Simulation summary

Crystal & Symmetry & Case & Theory & Density of states within about 0.2 eV of the Fermi level [states/eV per atom] \\
\hline
TaSn2S6 & R-3 & on the lattice of VSn2S6 & MS1 & 0.214 \\